DFT results

When substitutional Ge at the Si site 4.9 Å below the Ni/Si-terminated NiSi(111) surface (c > a > b cell setting) is calculated with rev-vdW-DF2 (remark: this method missed its lab check on pure metals), the E_sub (Ge replacing Si, solid Ge and Si as references) is 0.46 eV. When S in place of one Si atom 4.4 Å below the Co/Si-terminated CoSi(100) surface is calculated with RPBE on rescaled rev-vdW-DF2 geometries (remark: the same calculation in rev-vdW-DF2 missed its lab check on pure metals; the clean slab may be magnetic), the formation energy of substitutional S on the Si site relative to H2S(g) − H2(g) and Si(s) is 2.50 eV. We ran RPBE on rescaled rev-vdW-DF2 geometries on Ga substituting for one Ir atom at a depth of 3.5 Å in Si-terminated IrSi(011) (c > a > b cell setting) (remark: the same calculation in rev-vdW-DF2 missed its lab check on pure metals; a whole plane shifted sideways, so it may depend on the slab's size) and found that its ΔE_sub (Ga from GaH3(g) − 3/2 H2(g), Ir to Ir(s)) is -0.07 eV. We ran r2SCAN+rVV10 on rescaled rev-vdW-DF2 geometries on F in place of one Ru atom 4.2 Å below the Ru/Si-terminated CsCl-type RuSi(110) surface (F relaxes off the site) (remark: the same calculation in rev-vdW-DF2 missed its lab check on pure metals) and found that its E_sub (F from HF(g) − ½H2(g), Ru to Ru(s)) is 4.40 eV. We ran BEEF-vdW on rescaled rev-vdW-DF2 geometries on Pd in place of one Si atom 4.4 Å below the Si-terminated tetragonal MoSi2(112) surface (remark: the same calculation in rev-vdW-DF2 missed its lab check on pure metals) and found that its E_sub (Pd replacing Si, solid Pd and Si as references) is 2.35 eV. When W in place of one Cu atom 2.5 Å below the Cu(110) surface is calculated with r2SCAN+rVV10 on rescaled rev-vdW-DF2 geometries (remark: the same calculation in rev-vdW-DF2 missed its lab check on pure metals), the E_sub (W replacing Cu, solid W and Cu as references) is 2.22 eV and the energy of the impurity at this site relative to the same kind of site 3.7 Å deep (negative means more stable here) is -0.04 eV. When Pt in place of one Si atom 5.6 Å below the Si-terminated ZrSi2(021) surface (axes c < a < b) is calculated with RPBE on rescaled rev-vdW-DF2 geometries (remark: the same calculation in rev-vdW-DF2 missed its lab check on pure metals), the E_sub (Pt replacing Si, solid Pt and Si as references) is 0.30 eV. We ran r2SCAN+rVV10 on rescaled rev-vdW-DF2 geometries on Al/Rh-terminated RhAl(110) with one outermost Al atom replaced by C (carbon relaxes away from the ideal site) (remark: the same calculation in rev-vdW-DF2 missed its lab check on pure metals) and found that its substitutional incorporation energy (C supplied by gaseous CH4 minus 2 H2, displaced Al going to crystalline Al) is 5.72 eV and its energy of the impurity at this site relative to the same kind of site 4.3 Å deep (negative means more stable here) is -1.16 eV.